Computed values

Within LDA, ordered Ga0.6Al0.4P0.8As0.2 in Cm is found to have an orientationally averaged effective hole mass (harmonic average) of 0.246 m_0.

ordered ThNBr0.5Cl0.5 in P2_1/m ((001) in-plane biaxial strain of -1.5%) was studied in PBEsol (remark: doubtful), where its orientationally averaged effective hole mass (harmonic average) equals 1.125 m_0.

β-Si3N4 in P63/m (+2% biaxial strain in the (10-10) plane, other dimensions held) was studied in PBEsol, where its orientationally averaged effective hole mass (harmonic average) equals 1.006 m_0 and its mean biaxial stress (tension positive) equals 10.82 GPa.

ordered BaZr0.5Ti0.5O3 in Fm-3m (uniaxially strained by -1.5% along [111], zero transverse strain) was studied in PBE (remark: doubtful), where its orientationally averaged effective hole mass (harmonic average) equals 1.247 m_0.

Within LDA, Al5GaAs4Sb2 in P1 is found to have an orientationally averaged effective hole mass (harmonic average) of 0.159 m_0.

monoclinic GaInO3 (at p = 5 GPa) was studied in LDA (remark: doubtful), where its orientationally averaged effective hole mass (harmonic average) equals 1.929 m_0.

InPS4 in I-4 was studied in TPSS, where its orientationally averaged effective hole mass (harmonic average) equals 0.944 m_0.

Within revTPSS, Cu2InScO4 in P2/m (on the lattice of Cu2InAlO4) (remark: doubtful) is found to have an orientationally averaged effective hole mass (harmonic average) of 4.292 m_0.